m-hafnia, interstitial copper (Cu_i), net spin 0 μB at charge +1 and 1 μB at charge 0
functional: r2SCAN meta-GGA
remark: one charge is never the lowest (negative U); from an extrapolated curve; such barriers missed their lab check, and real ones can be far lower
classical capture barrier from the configuration-coordinate curves (electron capture at charge +1): 0.08 eV
Marcus capture barrier (electron capture at charge +1): 0.09 eV